{"compound": "Na3SeO4H", "space_group": "#215", "method": "LDA", "formation energy from the elements [eV/atom]": -1.2}
{"compound": "Sc2AuO2", "space_group": "#139", "method": "PBEsol", "formation energy from the elements [eV/atom]": -2.6}
{"compound": "Ta3NbAsSb3", "space_group": "#8", "method": "optB88-vdW", "remark": "doubtful: it includes the strain energy of another functional's geometry", "formation energy from the elements [eV/atom]": 0.0}
{"compound": "TaZr2TiN4", "space_group": "#25", "method": "PBEsol", "formation energy from the elements [eV/atom]": -1.7}
{"compound": "ScInN2", "space_group": "R3m", "method": "r2SCAN", "formation energy from the elements [eV/atom]": -1.0}
{"compound": "Ge6SiC", "space_group": "Pm", "method": "PBEsol", "formation energy from the elements [eV/atom]": 0.3}
{"compound": "Zr3W3Ge2Si", "space_group": "P-62m", "method": "rev-vdW-DF2", "remark": "doubtful: it includes the strain energy of another functional's geometry", "formation energy from the elements [eV/atom]": -0.4}
{"compound": "Hg3Be3Se4Te2", "space_group": "#156", "method": "HSE06", "formation energy from the elements [eV/atom]": -0.4}
{"compound": "PdAg2", "space_group": "P-3m1", "method": "SevenNet-0 (machine-learned potential)", "formation energy from the elements [eV/atom]": 0.0}
{"compound": "BaSrAuAs", "space_group": "F-43m", "method": "PBEsol", "formation energy from the elements [eV/atom]": -0.9}
{"compound": "NaZnAs", "space_group": "#187", "method": "PBEsol", "formation energy from the elements [eV/atom]": -0.3}
{"compound": "W8AlC3", "space_group": "#89", "method": "MACE-MPA-0 (machine-learned potential)", "formation energy from the elements [eV/atom]": 0.3}